Simulation summary

When BeHgZn3S3Te2 (Cm) is calculated with DFT-HSE06, the theoretical VBM–CBM gap is 1.3 eV. When zinc-blende CdSe (under uniaxial strain of -1.5% in the [110] direction) is calculated with PBE0, the theoretical VBM–CBM gap is 2.1 eV. When unstrained CdSe (sphalerite, F-43m) is measured, the band gap is 1.7 eV (300 K, direct). We ran rVV10 on monoclinic Sn$_2$O$_3$ (C2/m, No. 12) and found that its theoretical VBM–CBM gap is 0.9 eV. We ran DFT-HSE06 on TaV3CN (Cm) and found that its theoretical VBM–CBM gap is 0.0 eV.